Mo4S3Se2Te3 (space group Pm), neutral O interstitial, 24-atom cell, from the pure elements by DFT-PBEsol (remark: doubtful: it includes the strain energy of another functional's geometry) → energy of formation 0.50 eV
Al3P2As (space group P-4m2, #115), neutral Al vacancy (site 1 of 4), 48-atom simulation cell, with respect to the elemental phases by hybrid DFT (HSE06) (remark: doubtful: it includes the strain energy of another functional's geometry) → energy of formation 5.83 eV
indium gallium sulfide In3Ga3S8 (space group Imm2, #44), neutral In vacancy (6-fold site), 28-atom simulation cell, with respect to the elemental phases by hybrid DFT (HSE06) (remark: doubtful: it includes the strain energy of another functional's geometry) → energy of formation -0.33 eV
magnesium lead selenide Mg2Pb5Se7 (space group P-1, #2), neutral interstitial Mg, 28-atom simulation cell, with respect to the elemental phases by PET-OMat-S (machine-learned potential) → energy of formation 0.54 eV
La2RhSi3 (space group P6/mmm), neutral Si interstitial, 24-atom cell, from the pure elements by DFT (r2SCAN) → energy of formation 1.60 eV
Cd3Mg3Se4Te2 (space group P3m1, #156), neutral Cd-on-Te antisite (next to 4 Cd), 48-atom simulation cell, with respect to the elemental phases by hybrid DFT (HSE06) (remark: doubtful: it includes the strain energy of another functional's geometry) → energy of formation 3.38 eV
Ca3Cu2O4Br2 (space group I4/mmm), neutral Ca interstitial, 33-atom cell, from the pure elements by MACE-MPA-0 (machine-learned potential) (remark: doubtful: it includes the strain energy of another functional's geometry) → energy of formation 0.33 eV
CaLaN4 (space group C2), neutral La vacancy, 24-atom cell, from the pure elements by DFT (LDA) (remark: doubtful: it includes the strain energy of another functional's geometry) → energy of formation 4.71 eV
Sc6SbAs3S2 (space group P-1, #2), neutral As vacancy (site 1 of 2), 36-atom simulation cell, with respect to the elemental phases by rev-vdW-DF2 (remark: doubtful: it includes the strain energy of another functional's geometry) → energy of formation 3.49 eV
W2Mo7Pt3 (space group Pm), neutral Pt-on-W antisite, 24-atom cell, from the pure elements by PET-MAD-S 1.6 (machine-learned potential) → energy of formation -1.48 eV
SrMg8Zn4 (space group I4/mmm), neutral Sr vacancy, 52-atom cell, from the pure elements by PET-OMat-S (machine-learned potential) → energy of formation 1.81 eV
TaHf2S2Se4 (space group P3m1, #156), neutral S vacancy (next to 3 Ta), 36-atom simulation cell, with respect to the elemental phases by r²SCAN+rVV10+SOC (remark: doubtful: it includes the strain energy of another functional's geometry) → energy of formation 2.80 eV
intermetallic Mg3Zr4 (space group P63/m, #176), neutral Zr vacancy (next to 3 Mg and 9 Zr), 28-atom cell, Zr-rich growth conditions by revTPSS (remark: doubtful: it includes the strain energy of another functional's geometry) → energy of formation 2.71 eV
intermetallic Ni3AgAl4 (space group P4/mmm, #123), neutral Ni-on-Ag antisite, 32-atom simulation cell, with respect to the elemental phases by DFT (LDA) (remark: doubtful: it includes the strain energy of another functional's geometry) → energy of formation -0.34 eV
Li2CoGeS4 (space group Pc), neutral Li-on-Ge antisite, 32-atom cell, from the pure elements by r²SCAN+rVV10 → energy of formation 2.02 eV
YCu6Ga6 (space group C2/m), neutral Cu vacancy (site 2 of 2), 26-atom cell, from the pure elements by r²SCAN+SOC (remark: doubtful: it includes the strain energy of another functional's geometry) → energy of formation 0.87 eV
TiZrGeSi3 (space group C2221, #20), neutral Zr vacancy, 36-atom simulation cell, with respect to the elemental phases by DFT (LDA) (remark: doubtful: it includes the strain energy of another functional's geometry) → energy of formation 4.31 eV
W5AlN6 (space group P3m1), neutral Al vacancy, 48-atom cell, from the pure elements by DFT (r2SCAN) → energy of formation 4.72 eV
intermetallic Ti5Zn2Ga5 (space group C2/m, #12), neutral Zn vacancy, 36-atom simulation cell, with respect to the elemental phases by DFT-PBEsol → energy of formation 1.33 eV
intermetallic Zn3Al (space group P4/mmm, #123), neutral Zn vacancy (next to 4 Al and 8 Zn), 32-atom cell, Al-rich growth conditions by DFT-PBEsol (remark: doubtful) → energy of formation 0.42 eV
Sn5Ge10Si (space group P3m1, #156), neutral Ge vacancy (site 8 of 10), 48-atom simulation cell, with respect to the elemental phases by PET-OMat-S (machine-learned potential) → energy of formation 1.27 eV
intermetallic ScWCr4 (space group F-43m, #216), neutral Sc-on-Cr antisite, 24-atom simulation cell, with respect to the elemental phases by hybrid DFT (HSE06) (remark: doubtful: it includes the strain energy of another functional's geometry) → energy of formation 0.85 eV
magnesium tantalum nitride Mg5Ta3N8 (space group R-3m, #166), neutral Mg vacancy (site 2 of 3), 32-atom simulation cell, with respect to the elemental phases by hybrid DFT (HSE06) (remark: doubtful: it includes the strain energy of another functional's geometry) → energy of formation 2.79 eV
TaRh2Al (space group I4/mmm), neutral Al-on-Rh antisite, 32-atom cell, from the pure elements by DFT-PBEsol → energy of formation 1.75 eV
Mg3CdZn2Se6 (space group Cm), neutral Mg vacancy (site 2 of 3), 36-atom cell, from the pure elements by SevenNet-l3i5 (machine-learned potential) → energy of formation 4.10 eV
niobium indium sulfide Nb6InS8 (space group P3, #143), neutral interstitial S, 30-atom simulation cell, with respect to the elemental phases by DFT (r2SCAN) → energy of formation 0.52 eV
InGaAs2 (space group Pmm2), neutral Ga vacancy (site 1 of 2), 24-atom cell, from the pure elements by BEEF-vdW (remark: doubtful: it includes the strain energy of another functional's geometry) → energy of formation 2.58 eV
Ga2Cd3GeO8 (space group Cm, #8), neutral Cd vacancy (site 2 of 3), 28-atom simulation cell, with respect to the elemental phases by DFT (LDA) (remark: doubtful: it includes the strain energy of another functional's geometry) → energy of formation 4.67 eV
intermetallic RuRh2NiAl4 (space group P4mm, #99), neutral Rh vacancy (8-fold site), 32-atom simulation cell, with respect to the elemental phases by r²SCAN+SOC → energy of formation 2.63 eV
magnesium zinc sulfide Mg2Zn5S7 (space group R3m, #160), neutral S vacancy (site 3 of 7), 42-atom simulation cell, with respect to the elemental phases by vdW-DF3-opt2 (remark: doubtful: it includes the strain energy of another functional's geometry) → energy of formation 4.02 eV
intermetallic HfTaFe4 (space group P-3m1, #164), neutral Fe vacancy (site 2 of 3), 36-atom simulation cell, with respect to the elemental phases by DFT (r2SCAN) → energy of formation 2.17 eV
hafnium zirconium niobium nitride Hf2ZrNbN4 (space group Pmm2, #25), neutral Nb vacancy, 32-atom simulation cell, with respect to the elemental phases by hybrid DFT (HSE06) (remark: doubtful: it includes the strain energy of another functional's geometry) → energy of formation 0.80 eV